Calculated properties

r2SCAN+D3(BJ) predicts that a sheet of H2P2ZrO6 [P-3] (2 layers) (remark: doubtful) has a mean layer spacing of 5.475 Å.
HSE06 hybrid DFT predicts that the (110) surface of RhNiCuZn [F-43m] (4.1 Å film) has an electron work function of 4.42 eV.
PET-OMAD-S (machine-learned potential) predicts that Mg6Ga2N [#225] has a polycrystalline P-wave velocity of 5.549 km/s, a polycrystalline transverse sound velocity of 3.169 km/s and a ΘD (elastic) of 403.0 K.
r2SCAN meta-GGA predicts that Ba substituting for La in SrLa2O4 [Fd-3m] (1 in 8) has a substitution energy of 4.64 eV.
r2SCAN+rVV10 gives Y2Ni4AlGe3 [#115] a mean atomic volume of 15.6 Å³/atom.
r2SCAN meta-GGA gives a (001) slab of Pt2NiCu3 (thickness: approx. 11 Å, indexing: ordered cell, substitution: Fe for outermost Cu) a maximum spin magnetic moment on a single atom of 3.467 μB.
sX-LDA gives the (100) surface of CdHgS2 [Pna21] (7.2 Å film) a computed energy band gap of 1.80 eV.
r2SCAN meta-GGA gives Nb substituting for Si in Mg2SiO4 [P-3m1] (1 in 6) a total spin moment ms of the cell of 1 μB.